* Sn3Pd4Sr2As [P-4m2]: r2SCAN meta-GGA bare Drude plasma energy 4.38 eV, minimum unscreened plasma energy over polarizations 2.59 eV, energy of the lowest plasmon mode 11.56 eV, negative of the ratio of the real to the imaginary part of the permittivity at 633 nm 1.0, solar absorptance at zero transmittance 34 %, luminous transmittance T_lum for a 10 nm thin film 48 %
* Al7CuLa2 [P-4m2]: r2SCAN meta-GGA 3p orbital population per Al atom (occupied states) 2.2, normalized first moment of the occupied Al 3p projected density of states about E_F -3.31 eV
* CsCaHfF7 [Cmcm]: r2SCAN meta-GGA size of the Ca NMR quadrupolar coupling C_Q 2.37 MHz, highest zero-field quadrupole resonance frequency of the Ca nuclei 0.502 MHz, EFG tensor eigenvalue V_zz for Hf 5.06 ×10²¹ V/m², Hf quadrupolar asymmetry parameter η_Q 0.22, size of the Hf NMR quadrupolar coupling C_Q 412 MHz, highest zero-field quadrupole resonance frequency of the Hf nuclei 87.9 MHz
* Au5Rb4Fr [P4/mmm]: r2SCAN shifted to the HSE06 gap calculated E_onset − E_g 1.38 eV, absorption threshold for vertical transitions at α = 10 μm⁻¹ 2.21 eV, linear absorption coefficient (direct transitions, 589 nm) 6.5 per μm, η_max of an ideal 0.5 μm thick solar cell (direct transitions only) 3.0 %